DD-PBE0 on HSE06 geometries predicts that the complex formed by a C-for-O substitution and a Nb-for-Hf substitution in m-HfO2 (charge -2, spin 1/2, on the O site with 4 Hf at a mean 2.20 Å, about C1 symmetry, nucleus: Hf with 6 O at 2.08 to 2.29 Å and 1 C at 2.17 Å, 3.88 Å from the atom with the most spin) has a spin-up minus spin-down electron count in the atom's Voronoi cell of 0.015 electrons.

hybrid DFT (HSE06) gives B on Si's site next to Ga on Si's site in 4H-SiC (space group P63mc) (4H polytype, charge -1, spin 1/2, on the hexagonal site of Si and the hexagonal site of Si, about C1 symmetry, nucleus: Si with 4 C at 1.88 to 1.90 Å, 1.89 Å from the atom with the most spin) a spin-up minus spin-down electron count in the atom's Voronoi cell of 0.004 electrons, a site-projected net spin of s character (PAW sphere) of -0.002 electrons, a spin-up minus spin-down p occupation in the atom's PAW sphere of -0.005 electrons and a d-projected spin magnetization within the atom's PAW sphere of 0.007 electrons.

DD-PBE0 on HSE06 geometries predicts that C on O's site next to C on O's site in HfZrO4 (space group Pc) (polar orthorhombic phase, Hf and Zr in alternate (001) planes, charge -1, spin 1/2, on the O site with 2 Hf and 2 Zr at a mean 2.19 Å and the O site with 2 Hf and 2 Zr at a mean 2.19 Å, about C1 symmetry, nucleus: Hf with 6 O at 2.05 to 2.26 Å and 1 C at 2.33 Å, 3.57 Å from the atom with the most spin) (remark: this charge is never the stable one) has a spin-up minus spin-down electron count in the atom's Voronoi cell of 0.051 electrons.